Calculated properties

AlInAs2(100) [zincblende (110)] grown on GaSb(110) | DFT-HSE06 (remark: not checked against measurements) | barrier height for holes going from AlInAs2 to GaSb: -0.92 eV | barrier height for electrons going from GaSb to AlInAs2: -0.15 eV
F-43m ZnSe(110) on P-4m2 AlGaAs2(100) [zincblende (110)] | r²SCAN+rVV10 | work of separation per unit interface area: 1.55 J/m² | minimum atom–atom separation across the interface: 2.40 Å | dipole-induced energy shift at the interface: -0.10 eV
YPt3(110)/ThS2(011) Schottky contact | r²SCAN+rVV10 with HSE06 band edges (remark: this method failed a lab check: a barrier's change between two metals on one substrate) | n-type barrier height: 0.19 eV | p-type barrier height: 1.46 eV
film of MgSiAs2(101) on Sb2Se3(100) | r²SCAN+rVV10 | work of separation per unit area: 0.36 J/m² | closest atomic contact across the interface: 2.42 Å | dipole-induced potential shift at the interface: 0.22 eV
largely disordered MgTc on amorphous Al2O3 with 2 O/nm² between them | r²SCAN with HSE06 band edges (remark: a learned potential made the glass; doubtful) | p-type barrier height: 4.255 eV
interface of K0.5Na0.5NbO3 with PbTiO3, (001) orientation, at the in-plane lattice constant of SrTiO3 | a dielectric-dependent hybrid + spin-orbit coupling | barrier height for holes going from K0.5Na0.5NbO3 to PbTiO3: -1.116 eV | theoretical band gap Eg of K0.5Na0.5NbO3: 3.110 eV | theoretical band gap Eg of PbTiO3: 2.410 eV
Pb–ZnSe(110) interface | r²SCAN with HSE06 band edges (remark: this method failed a lab check: a barrier's change between two contacts on one III–V crystal; this method failed a lab check: a barrier's change between two nitrides or other such compounds on Si or Ge) | n-type barrier height: 0.90 eV | p-type barrier height: 1.39 eV [experiment: Pb on ZnSe: Schottky barrier for electrons 1.16 eV (300 K)]
film of TiSi2(010) (Cmcm) on NiS(02-21) | r²SCAN+rVV10 | work of separation per unit area: 2.99 J/m² | closest atomic contact across the interface: 2.19 Å | Φ(TiSi2) − Φ(NiS): -1.20 eV
Ag(111) on BaO(110) (rock salt structure) | r²SCAN+rVV10 (remark: this method failed a lab check: a work of adhesion's change between two substrates) | interface separation energy: 0.80 J/m² | work of adhesion Wad (at most 2γ_metal): 0.80 J/m² | Young's contact angle: 111 deg
film of β-MoTe2(001) on MoO3(100) | r²SCAN+rVV10 (remark: this method failed a lab check: work of separation) | work of separation per unit area: 0.28 J/m²
amorphous Sc0.6La0.4O1.5 on Si | r²SCAN with hybrid band edges (remark: a learned potential made the glass; this method failed its lab check) | conduction band offset (Sc0.6La0.4O1.5 minus Si): 1.966 eV | valence band offset (barrier for holes from Si into Sc0.6La0.4O1.5): 2.535 eV
Er5Ga3–ZnO(000-1) interface | r²SCAN with HSE06 band edges (remark: this method failed its lab check; 4f levels left out) | n-type barrier height: -0.76 eV | p-type barrier height: 3.26 eV
interface of β-Al1.25In0.25Ga0.5O3 with β-Ga2O3, (010) orientation, at the in-plane lattice constant of β-Al0.25Ga1.75O3 | a dielectric-dependent hybrid + spin-orbit coupling (remark: this method failed a lab check: barrier for holes) | barrier height for holes going from β-Al1.25In0.25Ga0.5O3 to β-Ga2O3: -0.112 eV
La–InAlAs2(110) interface | r²SCAN with HSE06 band edges (remark: this method failed a lab check: a barrier's change between two contacts on one III–V crystal; this method failed a lab check: a barrier's change between two nitrides or other such compounds on Si or Ge) | n-type barrier height: 0.41 eV | p-type barrier height: 0.95 eV
interface of KTa0.5Nb0.5O3 with Na0.5Ag0.5Nb0.5Sb0.5O3, (001) orientation, at the in-plane lattice constant of KTa0.5Nb0.5O3 | a dielectric-dependent hybrid + spin-orbit coupling | barrier height for holes going from KTa0.5Nb0.5O3 to Na0.5Ag0.5Nb0.5Sb0.5O3: -0.380 eV | theoretical band gap Eg of KTa0.5Nb0.5O3: 3.288 eV | theoretical band gap Eg of Na0.5Ag0.5Nb0.5Sb0.5O3: 3.308 eV
VGe2 on GaP(110) | DFT-r2SCAN | specific interfacial energy: 1.08 J/m²